DFT results

| Compound | Space group | Case | Theory | Result |
|---|---|---|---|---|
| GaGe2Bi | I-42d | - | DFT-PBEsol | volume 27 Å³/atom |
| Zn<sub>3</sub>CdS<sub>3</sub>Se | Pmm2 | neutral missing S atom (VS) (site 2 of 3), 32-atom host supercell | DFT-r2SCAN | mean outward shift of the defect site's first shell of neighbours -0.208 Å; largest shift of a host atom 0.647 Å |
| CdNbVO6 | Amm2 | - | DFT-HSE06 | density 3.480 g/cm³; mean distance to the nearest neighbour 1.815 Å; lattice constant a 5.296 Å; lattice constant b 5.817 Å; lattice constant c 10.91 Å; mean distance from V to its nearest neighbour 1.567 Å |
| Zr<sub>2</sub>Se | P6<sub>3</sub>/mmc | S at the Se position (SSe), substitution level 1/8 | PET-OMat-S (machine-learned potential) | substitution energy -0.5 eV |
| Pt<sub>2</sub>RhSc | C2/m | - | DFT-r2SCAN | calculated band gap 0.0 eV |
| Zr3Ta2AlC2 | P3m1 | (11-20) surface, 6.3 Å film | DFT-PBEsol | density of states within about 0.2 eV of the Fermi level 0.746 states/eV per atom |
| Ag<sub>3</sub>ZrS<sub>4</sub> | P-43m | neutral missing S atom (VS), 32-atom host supercell | DFT-PBEsol | density of states within about 0.4 eV of the Fermi level 0.528 states/eV per atom |
| cerium disulfide(100) slab | P4/nmm | slab thickness = 4.0 Å | r2SCAN+SOC | ionization potential 7.0 eV |